Calculated properties

Compound  System  Functional  Remark  log10 k_fwd (k_fwd in s⁻¹, adsorbed reactant) at 400 °C
amorphous SiO2 with 4.1 OH per nm²  reaction O-[C2H6ClSi]* + MoCl5 → O-MoCl4* + [C2H6ClSi]Cl at a full inhibitor layer of dichlorodimethylsilane (bound by SiMe2Cl2 + H* → SiC2H6Cl* + HCl; 2.8 per nm²), less one molecule per cell,, 1.45 nm² cell, gas at 10 Pa  transition-state theory on rev-vdW-DF2//r2SCAN+rVV10  not checked against measurements; from a constrained structure, not a true saddle; one patch of a glass that a learned potential made; the slab has a lower form; the true top may be higher; with estimated vibrations  2.9